LAK on r2SCAN geometries gives GaSb:S (F-43m, [S] = 1.1×10²¹ cm⁻³, 6.25% of the Sb sublattice) (periodic doping, neutral charge state, lattice vectors held at pristine r2SCAN+rVV10 values, SOC off) (remark: the same calculation in HSE06 missed its lab check) a calculated change in E_g on adding as many electrons to the undoped host in jellium of -0.008 eV.
TASK on r2SCAN geometries predicts that MgZnO2, Pmc2₁ phase, with 6.25% of Mg replaced by Ga (1.3 × 10^21 cm^-3) (chemically ordered alloy, periodic neutral impurities, r2SCAN lattice of the undoped host, spin-orbit coupling neglected) (remark: the same calculation in HSE06 missed its lab check) has a calculated change in E_g on adding as many electrons to the undoped host in jellium of -0.095 eV, an upward shift of the absorption onset energy (pristine host, same electron density, uniform neutralising background) of 0.948 eV, an electron optical mass in the jellium-doped pure host at equal carrier density of 0.512 m_e and an unscreened plasma energy ħω_p of the undoped host at the same electron density in jellium of 1.89 eV.
TASK on r2SCAN geometries predicts that BAs:C (F-43m, [C] = 2.3×10²¹ cm⁻³, 6.25% of the B sublattice) (periodically doped with neutral impurities, r2SCAN cell parameters from before doping, excluding SOC) (remark: the same calculation in HSE06 missed its lab check) has a calculated change in E_g on adding as many electrons to the undoped host in jellium of -0.040 eV, an electron optical mass in the jellium-doped pure host at equal carrier density of 0.386 m_e and an unscreened plasma energy ħω_p of the undoped host at the same electron density in jellium of 2.85 eV.
DFT-r2SCAN gives AlP (F-43m) at a substitutional Te doping level of 7.6×10²⁰ cm⁻³ (P-site dopant fraction x = 3.12%) (periodically doped with neutral impurities, r2SCAN cell parameters from before doping, excluding SOC) (remark: the same calculation in HSE06 missed its lab check) a calculated change in E_g on adding as many electrons to the undoped host in jellium of -0.011 eV, an electron optical mass in the jellium-doped pure host at equal carrier density of 0.421 m_e and an unscreened plasma energy ħω_p of the undoped host at the same electron density in jellium of 1.58 eV.